Simulation summary

## hexagonal potassium silver gold selenide (K2AgAuSe2) (P-6m2)
PBEsol results
remark: without LO-TO splitting
top optical phonon: 166 cm-1

## BaPb2 (P6/mmm)
HSE06 results
calculated band gap: 0.0 eV

## TaNbN2 (P-3m1), +0.75% biaxial strain in the (11-20) plane
PBEsol results
remark: doubtful
mean Fermi velocity: 4.436 10⁵ m/s

## Ca2SnPbAsP (P4mm), +2% biaxial strain in the (001) plane
r²SCAN results
lattice constant a: 4.339 Å
lattice constant c: 8.979 Å
density: 5.028 g/cm³
mean distance to the nearest neighbour: 2.671 Å
shortest distance from As to its first shell of neighbours: 2.640 Å
longest distance from As to its first shell of neighbours: 3.070 Å

## tetragonal titanium cobalt germanide (TiCo4Ge3) (I4/mmm)
PET-OMat-S (machine-learned potential) results
bulk modulus: 158 GPa

## monoclinic ordered Ge0.8Si0.2C (Cm)
PBEsol results
density of states within about 0.2 eV of the Fermi level: 0.123 states/eV per atom

## Li2LaRuO6 (Fm-3m)
PBEsol results
lowest optical phonon at the zone centre (negative if imaginary): -206.4 cm⁻¹

## monoclinic ordered Cd0.8Hg0.2S0.4Te0.6 (Cm)
HSE06 results
volume: 31 Å³/atom

## tetragonal intermetallic Fe4CuPd2Ni (P4/mmm)
EAM (force field) results
elastic constant C44: 73.90 GPa
Poisson's ratio (Hill average): 0.360
longitudinal speed of sound in a polycrystal: 4.671 km/s
transverse speed of sound in a polycrystal: 2.183 km/s
elastic Debye temperature: 314.6 K

## monoclinic C8H7SbO2 (P21)
PBE0+SOC results
calculated smallest direct gap: 4.029 eV

## Ru2Co3PtAl6 (P4/mmm)
PET-OMat-S (machine-learned potential) results
remark: without LO-TO splitting
top optical phonon: 377 cm-1

## orthorhombic ordered In0.5Ga1.5AsBi (Pmm2)
PET-OMat-S (machine-learned potential) results
energy of formation: -0.1 eV/atom